β-SiC, calcium substituting for carbon (Ca_{C}), charge state +3, 1 unpaired electron, off-center Ca | DFT-PBEsol (remark: from a small supercell, whose images affect the defect strongly) | distance from Ca to Si (the 2 nearest Si among the neighbors of Ca and of its starting site): 2.42 Å | stretching force constant between Ca and Si (the 2 nearest Si among the neighbors of Ca and of its starting site): 11.0 eV/Å² | distance from Ca to C (the 4 nearest C among the neighbors of Ca and of its starting site): 2.53 Å | stretching force constant between Ca and C (the 4 nearest C among the neighbors of Ca and of its starting site): 1.8 eV/Å² | distance from Ca to Si (the 3rd to 4th nearest Si among the neighbors of Ca and of its starting site): 2.73 Å | stretching force constant between Ca and Si (the 3rd to 4th nearest Si among the neighbors of Ca and of its starting site): 5.7 eV/Å²